TiGa3 in Pm-3m; DFT-PBEsol; calculated band gap: 0.00 eV; vs experiment: TiGa3 (tetragonal, I4/mmm): band gap = 0 eV (a metal, no gap)